First-principles data

## L10 TiAl(101) / 2.9 O atoms per nm² / L10 TiAl(101) junction, bottom-up layer sequence, 0° between close-packed rows, leads aligned with one another
r2SCAN results
remark: an idealized interface
closest O-Al approach: 1.95 Å
closest O-Ti approach: 2.02 Å